First-principles data

| compound | case | functional | remark | result |
|---|---|---|---|---|
| fragmentation of Ru(0001)-bound BH2OC(CF3)(CHC(CF3)(O)) into BH2 and hexafluoroacetylacetonate (hfac) adsorbates | hfac: hexafluoroacetylacetonate | optB88-vdW//rev-vdW-DF2 | the same calculation in rev-vdW-DF2 missed its lab check | activation energy from the adsorbed reactant 0.72 eV; Ea,app (from the gas-phase reactant) -2.32 eV |
| loss of one Cl atom from adsorbed RhCl(PF3) to the Rh(211) surface, leaving Rh(PF3)* and Cl* | - | rev-vdW-DF2 | this method missed its lab check | activation energy from the adsorbed reactant 0.01 eV |
| the reaction CC(O)O* → CO2* + C* on Mo(321) | - | RPBE//rev-vdW-DF2 | the saddle has no imaginary mode on a rigid slab; the barrier may be too low, as DFT didn't follow the whole path | activation energy from the adsorbed reactant 0.91 eV |